Computed values

| Compound | Symmetry | Case | Functional | Remark | Principal ⁴³Ca hyperfine value (smallest in size) [MHz] | Principal ⁴³Ca hyperfine value (middle in size) [MHz] | Principal ⁴³Ca hyperfine value (largest in size) [MHz] |
|---|---|---|---|---|---|---|---|
| alpha-Al2O3 | R-3c | Ca on Al's site, charge 0, spin 1/2, about C1 symmetry, nucleus: Ca with 6 O at 2.08 to 2.31 Å, part of the defect, 2.15 Å from the atom with the most spin | DFT-HSE06 | the isotropic part lacks core polarization | -7.77 | -7.79 | -19.3 |